{"compound": "In3Al2P4As", "space_group": "No. 160", "method": "optB88-vdW", "remark": "doubtful: it includes the strain energy of another functional's geometry", "ΔHf [eV per atom]": -0.38}
{"compound": "RuSi", "space_group": "F-43m", "method": "DFT (LDA)", "energy relative to the CsCl-type phase [meV per atom]": 1084}
{"compound": "NbMo2Pt", "space_group": "Ama2", "method": "LDA (VWN)", "density of states within about 0.2 eV of the Fermi energy [states/eV per atom]": 1.199}
{"compound": "Rb2GeF4Br2", "space_group": "No. 139", "method": "DFT (r2SCAN)", "effective mass of electrons [mₑ]": 0.62}
{"compound": "BaZnGa2Al intermetallic", "space_group": "No. 119", "system": "+2% uniaxial strain along [001], other dimensions held", "method": "HSE03+SOC", "density of states within about 0.2 eV of the Fermi energy [states/eV per atom]": 0.283, "E_strained − E_unstrained [meV per atom]": 2.497, "uniaxial tensile stress (negative in compression) [GPa]": 1.725}
{"compound": "AgTlSnCl3F3", "space_group": "No. 1", "method": "DFT (r2SCAN)", "remark": "doubtful", "directional harmonic mean hole mass ⟨1/mh*⟩⁻¹ [mₑ]": 4.205}
{"compound": "cerium tin oxide (CeSnO4)", "space_group": "No. 123", "system": "-1.5% biaxial strain in the (001) plane", "method": "hybrid DFT (HSE06)", "computed E_gap [eV]": 2.22}
{"compound": "RhPt2Sn intermetallic", "space_group": "No. 123", "system": "+2.4% uniaxial strain along [110]", "method": "DFT-PBEsol", "remark": "without LO-TO splitting", "highest optical phonon frequency at Γ [cm^-1]": 202}
{"compound": "Ba2NiZn intermetallic", "space_group": "No. 160", "method": "DFT (r2SCAN)", "lattice parameter along the a axis [Å]": 4.400, "lattice parameter c [Å]": 25.60, "ρ [g/cm³]": 4.627, "mean nearest-neighbour distance [Å]": 2.924}
{"compound": "sodium lithium titanium sulfide (NaLi3TiS4)", "space_group": "No. 215", "method": "TASK", "directional harmonic mean hole mass ⟨1/mh*⟩⁻¹ [mₑ]": 1.957}
{"compound": "lithium tin bromide (LiSnBr3)", "space_group": "No. 11", "method": "SevenNet-0 (machine-learned potential)", "V/N [Å³ per atom]": 34.4}
{"compound": "Y4S4TeSe", "space_group": "No. 12", "method": "DFT (r2SCAN)", "effective mass of electrons [mₑ]": 0.45}
{"compound": "indium gallium aluminum arsenide (InGa2AlAs4)", "space_group": "No. 82", "method": "SOGGA", "V/N [Å³ per atom]": 23.8}
{"compound": "IrRh3 intermetallic", "space_group": "No. 47", "method": "AM05", "density of states within about 0.2 eV of the Fermi energy [states/eV per atom]": 1.180, "Fermi velocity averaged over the Fermi surface [10⁵ m/s]": 4.462}
{"compound": "Hf2TiSSe5", "space_group": "Cm", "method": "r2SCAN+D3(BJ)", "computed minimum direct band gap [eV]": 0.309}
{"compound": "calcium cobalt boride (CaCo3B2)", "space_group": "No. 191", "method": "DFT (LDA)", "density of states within about 0.2 eV of the Fermi energy [states/eV per atom]": 0.337}